| compound | system | method | remark | result |
|---|---|---|---|---|
| O-WF<sub>5</sub>*-bearing amorphous SiO<sub>2</sub> surface with 4.1 OH per nm², made by O-H* + WF<sub>6</sub> → O-WF<sub>5</sub>* + HF | H2 adsorbed, 1.45 nm² cell, gas at 10 Pa | transition-state theory on ωB97M-V//r2SCAN+rVV10 | not checked against measurements; one patch of a glass that a learned potential made; the reference surface relaxed to a lower form; the slab has a lower form | log10 θ<sub>mol</sub>,eq (fractional, non-reactive) at 250 °C -7.6 |
| monoclinic-phase HfO<sub>2</sub>(001) capacitor with TaN(001) electrodes | Ta atom (bonded to 4 N at 2.13 to 2.33 Å and 1 Ta at 3.09 Å; 2.2 Å into the electrode from the electrode's outer plane) in a stack | r2SCAN ΔSCF | atoms' shifts narrowly missed their lab check; one small model of the interface; the stack has a lower, rebuilt form | Ta 4f binding-energy shift from gaseous TaF<sub>5</sub> (Fermi-level reference for the solid, vacuum-level reference for the gas) -12.37 eV; Ta 4f chemical shift from the mean binding energy in the electrode interior -0.42 eV |